First-principles data

HSE06@PBE run on ordered MoS₁.₅Se₀.₅ [P3m1, trigonal] finished: calculated minimum direct energy gap = 1.951 eV
GGA-PBEsol run on Cu3V2Sb4 [P63/mmc], -0.75% uniaxial strain along [1-100] finished: density of states within about 0.4 eV of the Fermi energy = 0.452 states/eV per atom, E_strained − E_unstrained = 0.564 meV atom⁻¹, uniaxial stress σ (positive in tension) = -1.267 GPa
PET-MAD-S 1.6 (machine-learned potential) run on Al5P4As [R3m] finished: lowest optical phonon frequency at Γ (imaginary shown as negative) = 64.05 cm-1
GGA-PBEsol run on ordered Sr₀.₅Ca₀.₅ [R-3m, rhombohedral] finished: formation energy = 0.02 eV per atom
LDA run on C₈Si₅Zr₃ [P3m1, trigonal] finished: hole effective mass (harmonic mean over directions) = 0.342 m₀
GGA-PBE run on Ge₄PbSi₃ [Amm2, orthorhombic] finished: average volume per atom = 24.5 Å³/atom
LDA run on rutile O₂Sn [P4₂/mnm, tetragonal], +1.2% shear strain between [001] and [100] finished: E_strained − E_unstrained = 0.490 meV atom⁻¹, tangential stress = 1.128 GPa
r²SCAN run on ordered Cd₀.₂Zn₀.₈S [P3m1, trigonal], +1% biaxial strain in the (0001) plane finished: me* = 0.22 m₀
r²SCAN run on In2GeSiO7 [Cm] finished: lowest optical phonon frequency at Γ (imaginary shown as negative) = 103.6 cm-1, one-third of the trace of the high-frequency dielectric tensor = 3.392, direction-averaged n(0) = 1.842
HSEsol run on KBiGe2O6 [I-42m], on the lattice of KBiHf2O6 finished: calculated energy band gap = 1.11 eV
GGA-PBEsol run on N₂ScY [P4/mmm, tetragonal] (remark: without LO-TO splitting) finished: highest Γ-point phonon frequency = 527 cm-1
r²SCAN run on HfO₆Sr₂Zr [P4mm, tetragonal] (remark: doubtful) finished: hole effective mass (harmonic mean over directions) = 1.277 m₀
GGA-PBEsol run on As₂Cd₂Eu [P-3m1, trigonal], on the lattice of BaCd2As2 (remark: doubtful) finished: density of states within about 0.2 eV of the Fermi energy = 0.313 states/eV per atom, degree of spin polarisation around EF = 86.49 %
GGA-PBE run on CaO₆V₂ [Fm-3m, cubic], on the lattice of CaTa2O6 finished: mean nearest-neighbour distance = 2.075 Å, mean distance d_avg of the 6 nearest atoms from the V site = 1.984 Å
GGA-PBEsol run on Ge₃Y [Cmcm, orthorhombic], -1% biaxial strain in the (001) plane finished: density of states within about 0.2 eV of the Fermi energy = 0.316 states/eV per atom, E_strained − E_unstrained = 1.850 meV atom⁻¹, avg. in-plane stress (+ = tension) = -1.478 GPa
GGA-PBE run on erniggliite (As₂S₆SnTl₂) finished: lowest optical phonon frequency at Γ (imaginary shown as negative) = 32.26 cm-1